DFT results

Within transition-state theory on rev-vdW-DF2//r2SCAN+rVV10, the reaction O-H* + HfCp(OMe)3 → O-Hf(OMe)3* + CpH (HfCp(OMe)3 = (cyclopentadienyl)trimethoxohafnium) on non-crystalline Ta2O5 with 4.7 surface OH groups per square nanometer (surface cell area 1.27 nm², p = 10 Pa) (remark: this method missed its lab check on sticking probabilities; includes a rearrangement of the surface; one patch of a glass that a learned potential made; the slab has a lower form; with estimated vibrations) is found to have a common logarithm of the forward reaction rate coefficient (per second, from the adsorbed state) at 250 °C of 6.7. The reaction HfCp(NMe2)3 → Hf(C5H5)(NMe2)2* + NMe2* (HfCp(NMe2)3 = (cyclopentadienyl)tris(dimethylamido)hafnium) at a full inhibitor layer of pyrrole (bound by pyrrole → C4H4N* + ½ H2; 4.0 per nm²) on pristine Cu(111) (surface cell area 1.48 nm², p = 10 Pa) was studied in transition-state theory on optB88-vdW//r2SCAN+rVV10 (remark: not checked against measurements; an unconfirmed saddle; the inhibitors move aside, over an unknown barrier; with estimated vibrations), where its common logarithm of the forward reaction rate coefficient (per second, from the adsorbed state) at 250 °C equals -3.0. The reaction MoF6 → MoF5* + F* at a full inhibitor layer of ethanol (bound by EtOH + OH* → C2H5O* + H2O; 3.4 per nm²), less one molecule per cell, on non-crystalline SiO2 with 4.1 surface OH groups per square nanometer (surface cell area 1.45 nm², p = 10 Pa) was studied in transition-state theory on optB88-vdW//r2SCAN+rVV10 (remark: not checked against measurements; one patch of a glass that a learned potential made; the slab has a lower form; with estimated vibrations), where its common logarithm of the forward reaction rate coefficient (per second, from the adsorbed state) at 400 °C equals 3.7. Within transition-state theory on ωB97M-V//r2SCAN+rVV10, the reaction [C5H5N]H* + HfCl4 → [C5H5N]HfCl3* + HCl at a full inhibitor layer of pyridine (bound by pyridine + H* → C5H6N*; 1.4 per nm²), less one molecule per cell, on non-crystalline TiO2 with 4.1 surface OH groups per square nanometer (surface cell area 1.46 nm², p = 10 Pa) (remark: not checked against measurements; one patch of a glass that a learned potential made; with estimated vibrations) is found to have a common logarithm of the forward reaction rate coefficient (per second, from the adsorbed state) at 250 °C of -15.9. The reaction [C2H3O2]* + Hf(OiPr)4 → OiPr* + [C2H3O2]Hf(OiPr)3 (Hf(OiPr)4 = tetraisopropoxohafnium) at a full inhibitor layer of acetic acid (bound by AcOH + NH2* → C2H3O2* + NH3; 4.3 per nm²), less one molecule per cell, on amorphous Si3N4 with 4.3 NH2 and 4.3 NH per nm² (1.16 nm² cell, gas at 10 Pa) was studied in transition-state theory on optB88-vdW//r2SCAN+rVV10 (remark: not checked against measurements; crowded by its periodic images; from a constrained structure, not a true saddle; its edge-sharing tetrahedra may be unusually reactive; one patch of a glass that a learned potential made; the slab has a lower form; with estimated vibrations), where its common logarithm of the forward reaction rate coefficient (per second, from the adsorbed state) at 250 °C equals -6.3. Within transition-state theory on optB88-vdW//r2SCAN+rVV10, the reaction Hf(OtBu)4 → Hf(OtBu)3* + OtBu* (Hf(OtBu)4 = tetrakis(tert-butoxo)hafnium) at a full inhibitor layer of butylphosphonic acid (bound by BuPO3H2 → PC4H10O3* + ½ H2; 5.7 per nm²), less one molecule per cell, on pristine Ru(0001) (surface cell area 1.57 nm², p = 10 Pa) (remark: not checked against measurements; a surface atom is drawn up, over an unknown barrier; from a constrained structure, not a true saddle; the reference layer relaxed to a lower form; with estimated vibrations) is found to have a common logarithm of the forward reaction rate coefficient (per second, from the adsorbed state) at 250 °C of -62.0. Within transition-state theory on rev-vdW-DF2//r2SCAN+rVV10, the reaction SiMe3(NMe2) → SiMe3* + NMe2* (SiMe3(NMe2) = (dimethylamino)trimethylsilane) on bare WC(0001), ending in W (0.88 nm² cell, gas at 10 Pa) (remark: this method missed its lab check on sticking probabilities; a higher saddle may lie on the way; a lower, reacted state exists; an unconfirmed saddle; with estimated vibrations) is found to have a common logarithm of the forward reaction rate coefficient (per second, from the adsorbed state) at 250 °C of 5.6. Within transition-state theory on rev-vdW-DF2//r2SCAN+rVV10, the reaction Hf(NMe2)4 → HfC8H24N4(H)* (in which the surface's O-H bond parts, with what it took from the surface in brackets; Hf(NMe2)4 = tetrakis(dimethylamido)hafnium) at a full inhibitor layer of hexamethyldisilazane (bound by SiMe3(NHSiMe3) + H* → SiC3H9* + SiC3H11N; 2.5 per nm²), less one molecule per cell, on amorphous HfO2 with 6.7 OH per nm² (1.19 nm² cell, gas at 10 Pa) (remark: not checked against measurements; one patch of a glass that a learned potential made; with estimated vibrations) is found to have a common logarithm of the forward reaction rate coefficient (per second, from the adsorbed state) at 250 °C of 7.5. Within transition-state theory on optB88-vdW//r2SCAN+rVV10, the reaction O-H* + MoOCl4 → O-MoOCl3* + HCl at a full inhibitor layer of bis(dimethylamino)dimethylsilane (bound by SiMe2(NMe2)2 + H* → SiC4H12N* + C2H7N; 1.8 per nm²) on non-crystalline Al2O3 with 7.2 surface OH groups per square nanometer (surface cell area 1.11 nm², p = 10 Pa) (remark: not checked against measurements; from a constrained structure, not a true saddle; one patch of a glass that a learned potential made; the products lie above the transition state; the slab has a lower form; with estimated vibrations) is found to have a common logarithm of the forward reaction rate coefficient (per second, from the adsorbed state) at 400 °C of 11.9 and a log10 of the reaction probability at 400 °C of -0.1. Within transition-state theory on optB88-vdW//r2SCAN+rVV10, the reaction Si2H6 → SiH2(SiH3)* + H* (opening one of the surface's Si-Si bonds) on Si(110) surface with each topmost Si atom capped by one hydrogen atom (surface cell area 1.25 nm², p = 10 Pa) (remark: r2SCAN+rVV10 missed its lab check on sticking probabilities; with estimated vibrations) is found to have a common logarithm of the forward reaction rate coefficient (per second, from the adsorbed state) at 250 °C of -12.3. Within transition-state theory on optB88-vdW//r2SCAN+rVV10, the reaction Hf(NMe2)4 → Hf(NMe2)3* + NMe2* (Hf(NMe2)4 = tetrakis(dimethylamido)hafnium) at a full inhibitor layer of aniline (bound by aniline + OH* → C6H6N* + H2O; 2.7 per nm²) on native oxide of molybdenum, modeled as amorphous MoO3 with 4.1 OH per nm² (surface cell area 1.46 nm², p = 10 Pa) (remark: not checked against measurements; a structure isn't fully relaxed; from a constrained structure, not a true saddle; its electronic state is in doubt; one patch of a glass that a learned potential made; with estimated vibrations) is found to have a common logarithm of the forward reaction rate coefficient (per second, from the adsorbed state) at 250 °C of 8.2. Within transition-state theory on rev-vdW-DF2//r2SCAN+rVV10, the reaction Hf(NMe2)4 → Hf(NMe2)3* + NMe2* (Hf(NMe2)4 = tetrakis(dimethylamido)hafnium) at a full inhibitor layer of butanal (bound by butanal → C4H7O* + ½ H2; 4.0 per nm²) on bare W(110) (1.48 nm² cell, gas at 10 Pa) (remark: not checked against measurements; a higher saddle may lie on the way; the inhibitors move aside, over an unknown barrier; with estimated vibrations) is found to have a common logarithm of the forward reaction rate coefficient (per second, from the adsorbed state) at 250 °C of -24.1. Within transition-state theory on optB88-vdW//r2SCAN+rVV10, the reaction [C4H9S]* + RuCp2 → C5H5* + [C4H9S]Ru(C5H5) (RuCp2 = bis(cyclopentadienyl)ruthenium) at a full inhibitor layer of butanethiol (bound by BuSH → C4H9S* + ½ H2; 5.6 per nm²), less one molecule per cell, on bare (100) face of TiN (surface cell area 1.78 nm², p = 10 Pa) (remark: not checked against measurements; from a constrained structure, not a true saddle; the reference layer relaxed to a lower form; with estimated vibrations) is found to have a common logarithm of the forward reaction rate coefficient (per second, from the adsorbed state) at 250 °C of -30.0.